[PBE] tetragonal TaVS₅ [I4mm, no. 107], P = 3 GPa: change in volume = -5.607 %
[PBEsol] hexagonal TaPbSe₂ [P6̄m2, no. 187], P = 3 GPa: change in volume = -3.913 %
[r2SCAN] trigonal Pd₄Au₃Ag₂In₃ [P3̄m1, no. 164], P = 3 GPa: change in volume = -2.116 %
[PBE] hexagonal Co₂Ge, P = 8 GPa: change in volume = -3.561 %
[LDA] tetragonal SrPd₂As₂ [I4/mmm, no. 139], P = 8 GPa: change in volume = -6.495 %
[PBE] wurtzite GaN [P63mc], at 6 GPa: change in volume = -3.220 %
[PBE] Li2TaNbO6 [R-3], at 3 GPa: change in volume = -1.997 %
[PBEsol] tetragonal CoNiSi₄ [P4/mmm, no. 123], P = 3 GPa: change in volume = -1.579 %
[PBEsol] Zr3TiO8 [P-4m2], at 6 GPa: change in volume = -2.969 %
[PBEsol] tetragonal Pb₂ZrNbO₆ [P4/mmm, no. 123], P = 20 GPa: change in volume = -8.679 %
[r2SCAN+D3(BJ)] trigonal AlB₃N₃As [P3m1, no. 156], P = 1 GPa: change in volume = -2.043 %
[PBEsol] 2H delafossite CuAlO₂, P = 12 GPa: change in volume = -5.930 %